DFT results

| Crystal | Space group | Theory | me* [m_e] |
|---|---|---|---|
| Ge(SO4)2·2H2O | #14 | r2SCAN+rVV10 | 0.87 |
| LaNbVO6 | #5 | r2SCAN+U | 17.00 |
| BaSrCdAsP | #36 | r2SCAN+rVV10 | 0.24 |
| CsK4GaO4 | Pbca | r2SCAN | 0.43 |
| BaPtCm2O5 | #127 | r2SCAN | 3.50 |
| Ni(NH3)4(NO2)2 | #12 | r2SCAN+U+rVV10 | 6.20 |
| AcCrGeO6 | #163 | r2SCAN+U | 4.10 |
| Rb2N2Te | #15 | r2SCAN+rVV10 | 1.60 |
| SmTbCF2 | #156 | r2SCAN | 0.56 |
| YVSe4 | #2 | r2SCAN+rVV10 | 2.20 |
| K2NdPmS4 | P2/m | r2SCAN+rVV10 | 0.58 |
| TlFeNpO6 | #163 | r2SCAN | 1.40 |
| Ba2LuS3Br | P4/nmm | r2SCAN+rVV10 | 0.39 |
| Sr2AuScO6 | #225 | r2SCAN | 0.58 |
| ScH2Br | R-3m | r2SCAN+rVV10 | 0.97 |
| CsCuAl2Br8 | #147 | r2SCAN+rVV10 | 0.37 |